crystal & symmetry & case & method & isotropic ¹⁴N hyperfine coupling a [MHz] & axial ¹⁴N hyperfine coupling b (A∥ = a + 2b) [MHz] & quadrupole coupling eQVzz/h of ¹⁴N [MHz] & net spin on the atom (in its Voronoi cell) [electrons] & net s spin on the atom (in its PAW sphere) [electrons] & net p spin on the atom (in its PAW sphere) [electrons] \\
\hline
wurtzite AlN & P63mc & vacancy-Y pair (Vac_N–Y_Al), charge 0, spin 1/2, about Cs symmetry, nucleus: N with 4 Al at 1.87 to 1.89 Å, 4.18 Å from the atom with the most spin, mean of 2 alike & HSE & 8.29 & 1.09 & -0.08 & 0.021 & 0.003 & 0.013 \\